Simulation summary

## Ne–Tl pair (neutral atoms, isolated), head-on impact, CM-frame energies, lowest electronic state obtained
scalar-relativistic LDA results
remark: not checked against measurements
distance of closest approach at 300 eV: 0.762 angstrom
distance of closest approach at 1000 eV: 0.536 angstrom
distance of closest approach at 3000 eV: 0.366 angstrom

## Nb–Ag pair (neutral atoms, isolated), head-on impact, CM-frame energies, lowest electronic state obtained
scalar-relativistic CCSD(T) results
remark: not checked against measurements
distance of closest approach at 1 eV: 2.030 angstrom
distance of closest approach at 3 eV: 1.901 angstrom
distance of closest approach at 10 eV: 1.678 angstrom
distance of closest approach at 30 eV: 1.431 angstrom
distance of closest approach at 100 eV: 1.155 angstrom
distance of closest approach at 300 eV: 0.920 angstrom

## Ar–Xe pair (neutral atoms, isolated), head-on impact, CM-frame energies, lowest electronic state obtained
scalar-relativistic MP2 results
remark: the same calculation in r2SCAN missed its lab check on noble gases' repulsion below 80 eV
distance of closest approach at 1 eV: 2.693 angstrom
distance of closest approach at 3 eV: 2.361 angstrom
distance of closest approach at 10 eV: 1.961 angstrom
distance of closest approach at 30 eV: 1.566 angstrom
distance of closest approach at 100 eV: 1.188 angstrom
distance of closest approach at 300 eV: 0.874 angstrom

## Sc–Zn pair (neutral atoms, isolated), head-on impact, CM-frame energies, lowest electronic state obtained
scalar-relativistic ωB97M-V results
remark: not checked against measurements
distance of closest approach at 1000 eV: 0.519 angstrom
distance of closest approach at 3000 eV: 0.3537 angstrom

## P–Cd pair (neutral atoms, isolated), head-on impact, CM-frame energies, lowest electronic state obtained
scalar-relativistic ωB97M-V results
remark: not checked against measurements
distance of closest approach at 1000 eV: 0.551 angstrom
distance of closest approach at 3000 eV: 0.3748 angstrom

## an isolated pair of neutral Be and Hf atoms, lowest electronic state found, head-on collision, by centre-of-mass energy
scalar-relativistic MP2 results
remark: not checked against measurements
distance of closest approach at 300 eV: 0.573 angstrom
distance of closest approach at 1000 eV: 0.3826 angstrom
distance of closest approach at 3000 eV: 0.245 angstrom

## isolated system of two neutral cesium atoms, head-on impact, CM-frame energies, lowest electronic state obtained
scalar-relativistic LDA results
remark: not checked against measurements
distance of closest approach at 1000 eV: 0.754 angstrom
distance of closest approach at 3000 eV: 0.539 angstrom

## Kr–Te pair (neutral atoms, isolated), head-on impact, CM-frame energies, lowest electronic state obtained
scalar-relativistic r2SCAN results
remark: not checked against measurements
distance of closest approach at 1000 eV: 0.689 angstrom
distance of closest approach at 3000 eV: 0.4832 angstrom

## K–Tl pair (neutral atoms, isolated), head-on impact, CM-frame energies, lowest electronic state obtained
scalar-relativistic r2SCAN results
remark: not checked against measurements; lacks spin-orbit coupling, which matters here
distance of closest approach at 1 eV: 2.393 angstrom
distance of closest approach at 3 eV: 2.130 angstrom
distance of closest approach at 10 eV: 1.791 angstrom
distance of closest approach at 30 eV: 1.474 angstrom
distance of closest approach at 100 eV: 1.146 angstrom

## Be–Pt pair (neutral atoms, isolated), head-on impact, CM-frame energies, lowest electronic state obtained
scalar-relativistic LDA results
remark: not checked against measurements; lacks spin-orbit coupling, which matters here
distance of closest approach at 1 eV: 1.361 angstrom
distance of closest approach at 3 eV: 1.310 angstrom
distance of closest approach at 10 eV: 1.190 angstrom
distance of closest approach at 30 eV: 1.019 angstrom
distance of closest approach at 100 eV: 0.793 angstrom

## Cs–Bi pair (neutral atoms, isolated), head-on impact, CM-frame energies, lowest electronic state obtained
scalar-relativistic r2SCAN results
remark: not checked against measurements
distance of closest approach at 300 eV: 1.071 angstrom
distance of closest approach at 1000 eV: 0.799 angstrom
distance of closest approach at 3000 eV: 0.584 angstrom

## Mg–Cl pair (neutral atoms, isolated), head-on impact, CM-frame energies, lowest electronic state obtained
scalar-relativistic r2SCAN results
remark: not checked against measurements
distance of closest approach at 1000 eV: 0.3993 angstrom
distance of closest approach at 3000 eV: 0.2416 angstrom

## Cl–Hf pair (neutral atoms, isolated), head-on impact, CM-frame energies, lowest electronic state obtained
scalar-relativistic MP2 results
remark: not checked against measurements; lacks spin-orbit coupling, which matters here
distance of closest approach at 1 eV: 1.712 angstrom
distance of closest approach at 3 eV: 1.656 angstrom
distance of closest approach at 10 eV: 1.522 angstrom
distance of closest approach at 30 eV: 1.324 angstrom
distance of closest approach at 100 eV: 1.055 angstrom

## Ne–Y pair (neutral atoms, isolated), head-on impact, CM-frame energies, lowest electronic state obtained
scalar-relativistic MP2 results
remark: not checked against measurements; less sure, as one determinant describes the pair poorly
distance of closest approach at 100 eV: 0.909 angstrom

## an isolated pair of neutral Sr and Zr atoms, lowest electronic state found, head-on collision, by centre-of-mass energy
scalar-relativistic r2SCAN results
remark: not checked against measurements; r2SCAN's free Zr atom has a configuration that isn't the lowest in CCSD(T)
distance of closest approach at 1 eV: 2.224 angstrom
distance of closest approach at 3 eV: 2.030 angstrom
distance of closest approach at 10 eV: 1.745 angstrom
distance of closest approach at 30 eV: 1.476 angstrom
distance of closest approach at 100 eV: 1.176 angstrom

## O–Rb pair (neutral atoms, isolated), head-on impact, CM-frame energies, lowest electronic state obtained
scalar-relativistic CCSD(T) results
remark: not checked against measurements
distance of closest approach at 1000 eV: 0.4241 angstrom
distance of closest approach at 3000 eV: 0.2747 angstrom

## an isolated pair of neutral Pd and I atoms, lowest electronic state found, head-on collision, by centre-of-mass energy
scalar-relativistic r2SCAN results
remark: not checked against measurements
distance of closest approach at 1000 eV: 0.721 angstrom
distance of closest approach at 3000 eV: 0.521 angstrom

## K–Ni pair (neutral atoms, isolated), head-on impact, CM-frame energies, lowest electronic state obtained
scalar-relativistic Hartree-Fock results
remark: not checked against measurements
distance of closest approach at 3 eV: 2.162 angstrom
distance of closest approach at 10 eV: 1.556 angstrom
distance of closest approach at 30 eV: 1.211 angstrom
distance of closest approach at 100 eV: 0.917 angstrom
distance of closest approach at 300 eV: 0.699 angstrom
distance of closest approach at 1000 eV: 0.503 angstrom

## Ar–K pair (neutral atoms, isolated), head-on impact, CM-frame energies, lowest electronic state obtained
scalar-relativistic MP2 results
remark: not checked against measurements
distance of closest approach at 1000 eV: 0.4621 angstrom
distance of closest approach at 3000 eV: 0.2989 angstrom

## C–Ga pair (neutral atoms, isolated), head-on impact, CM-frame energies, lowest electronic state obtained
scalar-relativistic PBE0 results
remark: not checked against measurements
distance of closest approach at 1 eV: 1.441 angstrom
distance of closest approach at 3 eV: 1.360 angstrom
distance of closest approach at 10 eV: 1.200 angstrom
distance of closest approach at 30 eV: 0.993 angstrom
distance of closest approach at 100 eV: 0.738 angstrom
distance of closest approach at 300 eV: 0.541 angstrom

## an isolated pair of neutral Y and Os atoms, lowest electronic state found, head-on collision, by centre-of-mass energy
scalar-relativistic Hartree-Fock results
remark: not checked against measurements
distance of closest approach at 300 eV: 0.946 angstrom
distance of closest approach at 1000 eV: 0.708 angstrom
distance of closest approach at 3000 eV: 0.520 angstrom

## Cl–Pd pair (neutral atoms, isolated), head-on impact, CM-frame energies, lowest electronic state obtained
scalar-relativistic ωB97M-V results
remark: not checked against measurements
distance of closest approach at 1 eV: 1.727 angstrom
distance of closest approach at 3 eV: 1.649 angstrom
distance of closest approach at 10 eV: 1.483 angstrom
distance of closest approach at 30 eV: 1.270 angstrom
distance of closest approach at 100 eV: 1.013 angstrom
distance of closest approach at 300 eV: 0.796 angstrom

## Tc–In pair (neutral atoms, isolated), head-on impact, CM-frame energies, lowest electronic state obtained
scalar-relativistic ωB97M-V results
remark: not checked against measurements
distance of closest approach at 1 eV: 2.081 angstrom
distance of closest approach at 3 eV: 1.958 angstrom
distance of closest approach at 10 eV: 1.747 angstrom
distance of closest approach at 30 eV: 1.496 angstrom
distance of closest approach at 100 eV: 1.199 angstrom
distance of closest approach at 300 eV: 0.939 angstrom

## Cl–Ir pair (neutral atoms, isolated), head-on impact, CM-frame energies, lowest electronic state obtained
scalar-relativistic PBE0 results
remark: not checked against measurements
distance of closest approach at 300 eV: 0.832 angstrom
distance of closest approach at 1000 eV: 0.599 angstrom
distance of closest approach at 3000 eV: 0.4229 angstrom

## Fe–Br pair (neutral atoms, isolated), head-on impact, CM-frame energies, lowest electronic state obtained
scalar-relativistic PBE0 results
remark: not checked against measurements
distance of closest approach at 1 eV: 1.700 angstrom
distance of closest approach at 3 eV: 1.627 angstrom
distance of closest approach at 10 eV: 1.471 angstrom
distance of closest approach at 30 eV: 1.267 angstrom
distance of closest approach at 100 eV: 1.013 angstrom
distance of closest approach at 300 eV: 0.794 angstrom

## an isolated pair of neutral Na and Au atoms, lowest electronic state found, head-on collision, by centre-of-mass energy
scalar-relativistic MP2 results
remark: not checked against measurements; less sure, as one determinant describes the pair poorly
distance of closest approach at 30 eV: 1.292 angstrom

## Ar–Mn pair (neutral atoms, isolated), head-on impact, CM-frame energies, lowest electronic state obtained
scalar-relativistic LDA results
remark: not checked against measurements
distance of closest approach at 1 eV: 2.058 angstrom
distance of closest approach at 3 eV: 1.778 angstrom
distance of closest approach at 10 eV: 1.477 angstrom
distance of closest approach at 30 eV: 1.205 angstrom
distance of closest approach at 100 eV: 0.911 angstrom
distance of closest approach at 300 eV: 0.696 angstrom

## Sr–Ta pair (neutral atoms, isolated), head-on impact, CM-frame energies, lowest electronic state obtained
scalar-relativistic LDA results
remark: not checked against measurements; lacks spin-orbit coupling, which matters here
distance of closest approach at 1 eV: 2.060 angstrom
distance of closest approach at 3 eV: 1.914 angstrom
distance of closest approach at 10 eV: 1.693 angstrom
distance of closest approach at 30 eV: 1.458 angstrom
distance of closest approach at 100 eV: 1.179 angstrom

## Y–W pair (neutral atoms, isolated), head-on impact, CM-frame energies, lowest electronic state obtained
scalar-relativistic r2SCAN results
remark: not checked against measurements; lacks spin-orbit coupling, which matters here
distance of closest approach at 1 eV: 1.856 angstrom
distance of closest approach at 3 eV: 1.770 angstrom
distance of closest approach at 10 eV: 1.615 angstrom
distance of closest approach at 30 eV: 1.418 angstrom
distance of closest approach at 100 eV: 1.169 angstrom

## Ge–Ag pair (neutral atoms, isolated), head-on impact, CM-frame energies, lowest electronic state obtained
scalar-relativistic Hartree-Fock results
remark: not checked against measurements
distance of closest approach at 1 eV: 2.031 angstrom
distance of closest approach at 3 eV: 1.868 angstrom
distance of closest approach at 10 eV: 1.618 angstrom
distance of closest approach at 30 eV: 1.375 angstrom
distance of closest approach at 100 eV: 1.115 angstrom
distance of closest approach at 300 eV: 0.880 angstrom

## N–As pair (neutral atoms, isolated), head-on impact, CM-frame energies, lowest electronic state obtained
scalar-relativistic ωB97M-V results
remark: not checked against measurements
distance of closest approach at 1 eV: 1.273 angstrom
distance of closest approach at 3 eV: 1.236 angstrom
distance of closest approach at 10 eV: 1.147 angstrom
distance of closest approach at 30 eV: 1.009 angstrom
distance of closest approach at 100 eV: 0.799 angstrom
distance of closest approach at 300 eV: 0.580 angstrom

## an isolated pair of neutral Cr and Ta atoms, lowest electronic state found, head-on collision, by centre-of-mass energy
scalar-relativistic PBE0 results
remark: not checked against measurements
distance of closest approach at 300 eV: 0.833 angstrom
distance of closest approach at 1000 eV: 0.626 angstrom
distance of closest approach at 3000 eV: 0.4519 angstrom